Task: estimate the HSE06 result for ScAl3N4 (Pm-3m).
Answer: formation energy from the elements -1.4 eV atom⁻¹

Q: What does r2SCAN give for CuAl(PO4)F (P-1)?
A: The formation energy from the elements is -2.5 eV atom⁻¹.

Task: estimate the r2SCAN+U result for CaNiO3 (Pnma).
Answer: formation energy from the elements -1.8 eV atom⁻¹

Task: estimate the r2SCAN result for Ca4Ir6O19 (I23).
Answer: formation energy from the elements -1.5 eV atom⁻¹

Task: estimate the r2SCAN result for RbZr4TaO2N4 (P-6m2).
Answer: formation energy from the elements -2.0 eV atom⁻¹

Task: estimate the r2SCAN result for Pd3B (P6322).
Answer: formation energy from the elements -0.3 eV atom⁻¹

Task: estimate the r2SCAN+rVV10 result for Bi2CoIrSe2 (P212121).
Answer: formation energy from the elements -0.2 eV atom⁻¹

Q: What does r2SCAN give for BaSnO2 (C2/c)?
A: The formation energy from the elements is -2.1 eV atom⁻¹.